Computed values

We ran RPBE on grain boundary diffusion of Co along the Σ5 (210)[001] symmetric tilt grain boundary in fcc Rh (remark: the same calculation in r2SCAN missed its lab check) and found that its relative energy of substitutional Co, referenced to the most stable Co state there is 0.00 eV, its relative energy of the substitutional Co–vacancy pair on Rh sites, referenced to the most stable Co state there is 1.04 eV and its energy of the Co interstitial/interstitialcy relative to the lowest-energy Co configuration there is 0.32 eV.
We ran PBEsol on Co GB diffusion in fcc Cu (along the Σ3(111)[1-10] STGB) (remark: the same calculation in r2SCAN missed its lab check) and found that its relative energy of substitutional Co, referenced to the most stable Co state there is 0.00 eV and its relative energy of the substitutional Co–vacancy pair on Cu sites, referenced to the most stable Co state there is 1.28 eV.